Compound; Functional; Remark; Result
sulfur vacancy in an isolated 2H-phase WS2 monolayer stretched biaxially by 2%; hybrid DFT (HSE06); not checked against measurements; "formation energy when neutral (from α-S) 3.41 eV; formation energy when neutral (W-rich) 2.06 eV; formation energy when neutral (S-rich) 3.41 eV"
single Au atom adsorbed on a free-standing 2H-MoS2 monolayer at +2% biaxial strain; r2SCAN+rVV10; not checked against measurements; formation energy when neutral (from fcc Au) 2.76 eV
molybdenum atom replacing tellurium in a free-standing 2H-MoTe2 monolayer; hybrid DFT (HSE06); not checked against measurements; "formation energy when neutral (from bcc Mo and solid Te) 4.08 eV; formation energy when neutral (Mo-rich) 3.58 eV; formation energy when neutral (Te-rich) 5.08 eV"
Sb on W's site in free-standing monolayer 2H-WSe2; hybrid DFT (HSE06); "a lower bound, as the guest's own compounds aren't counted; not checked against measurements"; "formation energy when neutral (W-rich, with Sb from solid Sb) 5.02 eV; formation energy when neutral (Se-rich, with Sb from solid Sb) 3.08 eV"
manganese atom replacing molybdenum in a free-standing 2H-MoSe2 monolayer; rev-vdW-DF2; "its spin or shape changed in this method; a lower bound, as the guest's own compounds aren't counted; not checked against measurements"; "formation energy when neutral (Mo-rich, with Mn from α-Mn) 1.61 eV; formation energy when neutral (Se-rich, with Mn from α-Mn) -0.24 eV"